{"formula": "InBNP", "sg": "P3m1, No. 156", "case": "at 8 GPa", "xc": "PET-OMat-S (machine-learned potential)", "wavenumber of the lowest-lying optical phonon at the Brillouin zone centre (negative if imaginary) [cm⁻¹]": 120.3}